## cubic terbium copper antimonide Tb3Cu3Sb4 (space group I-43d, No. 220), copper-on-terbium antisite
DFT-HSE06 results
remark: further charges may be stable; 4f levels left out
(0/-) acceptor level above the valence band: 0.01 eV
(0/-) acceptor level below the conduction band: 0.56 eV
(-/2-) double acceptor level above the valence band: 0.05 eV
(-/2-) double acceptor level below the conduction band: 0.52 eV

## Zr3SiO8 (space group I-42m), interstitial Si
r2SCAN with HSE06 band edges results
remark: further charges may be stable
(4+/2+) transition level above the valence band: 4.32 eV
(4+/2+) transition level below the conduction band: 1.34 eV
(2+/0) transition level above the valence band: 4.54 eV
(2+/0) transition level below the conduction band: 1.12 eV

## LiBa2ReN4 (space group P21/m, monoclinic), Mo substituting for Re (Mo_Re)
DFT-HSE06 results
(0/-) acceptor level above the valence band: 0.89 eV
(0/-) acceptor level below the conduction band: 1.93 eV

## HfZrO4 (space group Pc, monoclinic), La–Ti defect pair (La_Hf–Ti_Hf), ordered mixed crystal
PBE0 results
remark: the host may rearrange around La_Hf–Ti_Hf(+1)
(+/0) donor level above the valence band: 0.98 eV

## monoclinic ZrO2 (space group P21/c), Hf on Zr's site next to Nb on Zr's site
PBE0 results
(+/0) donor level above the valence band: 4.18 eV
(0/-) acceptor level above the valence band: 4.82 eV

## AgSnO(AsO4) (space group C2/c), N on O's site, site 8f at 0.1 0.21 0.62
DFT-HSE06 results
(0/-) acceptor level above the valence band: 1.24 eV
(0/-) acceptor level below the conduction band: 1.06 eV

## β-Li3PO4 (space group Pmn21), Mn on Li's site
DFT-HSE06 results
(2+/+) double donor level above the valence band: 0.78 eV
(2+/+) double donor level below the conduction band: 7.23 eV
(+/-) transition level above the valence band: 6.20 eV
(+/-) transition level below the conduction band: 1.81 eV
(-/2-) double acceptor level above the valence band: 7.82 eV
(-/2-) double acceptor level below the conduction band: 0.19 eV

## C6H7N3O3 (space group P212121, orthorhombic), N vacancy (V_N), crystallographic site 4a located at 0.19, 0.93, 0.87
r2SCAN+rVV10 with HSE06 band edges results
remark: Its formation energy is below zero at every Fermi level, so either the crystal takes up this defect in bulk, or a competing phase that would limit it isn't listed
(+/0) donor level above the valence band: 0.69 eV
(+/0) donor level below the conduction band: 4.52 eV
(0/-) acceptor level above the valence band: 3.73 eV
(0/-) acceptor level below the conduction band: 1.48 eV

## bixbyite In2O3 (space group Ia-3), C on O's site
PBE0 results
remark: the host may rearrange around C_O(+4)
(4+/2+) transition level above the valence band: 2.63 eV

## NaYRuH6 (space group F-43m), interstitial Na
DFT-HSE06 results
(+/0) donor level above the valence band: 3.88 eV
(+/0) donor level below the conduction band: 0.07 eV

## Ag2GaBS4 (space group I-4), interstitial H
DFT-HSE06 results
(+/-) transition level above the valence band: 1.44 eV
(+/-) transition level below the conduction band: 1.38 eV

## GaAlO3 (space group R32, rhombohedral), Mg substituting for Ga (Mg_Ga)
DD-RSH-CAM results
remark: further charges may be stable
(+/0) donor level above the valence band: 1.58 eV
(+/0) donor level below the conduction band: 6.09 eV
(0/-) acceptor level above the valence band: 1.99 eV
(0/-) acceptor level below the conduction band: 5.68 eV

## MgSiAsP (space group Cc), C on As's site
DFT-HSE06 results
remark: further charges may be stable
(0/-) acceptor level above the valence band: 0.16 eV
(0/-) acceptor level below the conduction band: 1.71 eV

## monoclinic Ga2S3 (space group Cc), Sn on Ga's site, site 4a at 0 0.07 0
r2SCAN with HSE06 band edges results
(+/0) donor level above the valence band: 1.75 eV
(+/0) donor level below the conduction band: 1.20 eV
(0/-) acceptor level above the valence band: 1.94 eV
(0/-) acceptor level below the conduction band: 1.00 eV

## CdGa4As4Se (space group R3m, rhombohedral), As vacancy (V_As), crystallographic site 3a located at 0, 0, 0.05
DD-RSH-CAM results
remark: further charges may be stable
(3+/+) transition level above the valence band: 0.26 eV
(3+/+) transition level below the conduction band: 1.03 eV
(+/0) donor level above the valence band: 1.01 eV
(+/0) donor level below the conduction band: 0.28 eV
(0/-) acceptor level above the valence band: 1.05 eV
(0/-) acceptor level below the conduction band: 0.25 eV

## ThNBr (space group P4/nmm), O on N's site
DFT-HSE06 results
(+/0) donor level above the valence band: 3.60 eV
(+/0) donor level below the conduction band: 0.03 eV